Calculated properties

r2SCAN+rVV10 run on RbMgPuSe₃ [No. 63] finished: hole effective mass along a = 25 m_e
HSE06 run on LiMnCl₄ [No. 2] finished: calculated band-gap energy = 2.39 eV
r2SCAN+rVV10 run on Ni₅PdSe₁₂ [No. 12] finished: average volume per atom = 19.0 Å3/atom
r²SCAN run on Sc2MgZr5 [Amm2] finished: density of states at the Fermi level = 1.22 per eV per atom